Q: What does LAK on r2SCAN geometries give for an O atom (bonded to 3 In and 1 Zn; 2.67 Å from the defect) at an O vacancy holding two H (charge +2; as one H on metal and a hydroxyl; the missing O was bonded to 3 In and 1 Ga; nearest metals Ga at 1.9 Å, In at 2.3 Å, In at 2.4 Å, In at 2.6 Å and In at 3.5 Å) in low-density amorphous InGaZnO₄ (5.53 g/cm³) (remark: such values missed their lab check; a learned potential made the glass; includes a lasting rearrangement of the glass)?
A: The ¹⁷O QCC (C_Q) is 3.14 MHz.